Calculated properties

* Pd8Ag, (100) surface slab, roughly 8 Å in thickness, corresponding to a {110} face of the cubic parent: PBEsol theoretical band gap 0.00 eV
* In4Al2P2Sb3As in Pm, #6: r²SCAN hole mass (harmonic mean over directions) 0.117 m_e, median energy of the optical transitions 3.817 eV, energy of mixing from In2AlPAs2 and In2AlPSb2 in the Pm structure 4.265 meV/atom
* HfN, (11-20) surface slab, around 8 angstroms thick, outermost hafnium swapped out for molybdenum: PBEsol mean distance to the nearest neighbour 2.108 Å, height between the outermost atoms 6.164 Å, distance from a replaced site to the nearest atom of the rest of the film 2.056 Å
* W2TiSiC4 in P3m1, Ge substituting for C (next to 4 W), 1 in 16: WC (remark: doubtful: it includes the strain energy of another functional's geometry) substitution energy 1.86 eV
* PtNiCu2 in I4/mmm, #139, substitutional Mn on the Ni site (MnNi), 1/8 substitution: r²SCAN (remark: doubtful) substitution energy -1.25 eV
* V3Cu in Cmmm, #65: r²SCAN density of states within about 0.2 eV of the Fermi level 0.883 states/eV per atom, mean Fermi velocity 3.412 10⁵ m/s
* Li2PtH6 in Fm-3m, (111) surface, 11.4 Å film: WC (remark: doubtful: it includes the strain energy of another functional's geometry) surface energy 0.22 J/m²
* 2H-SnS2 in P-3m1, #164, substitutional Bi on the Sn site (BiSn), 1/9 substitution: LDA (remark: doubtful: it includes the strain energy of another functional's geometry) substitution energy 1.34 eV